Calculated properties

Crystal, Space group, Method, Result
Ba2Ga3Si, P-6m2, SevenNet-l3i5 (machine-learned potential), elastic constant C44 16.11 GPa; Poisson's ratio from the Hill-averaged bulk and shear moduli 0.308; polycrystalline longitudinal sound velocity 3.526 km/s; aggregate shear-wave velocity VS 1.856 km/s; ΘD (elastic) 202.7 K
Ti5In, Amm2, PBEsol, V/N 17.4 Å³/atom
HfSi, Fm-3m, HSE06, calculated energy gap 0.00 eV
GaAl5, P-6m2, r²SCAN, lattice parameter a 2.831 Å; c 14.02 Å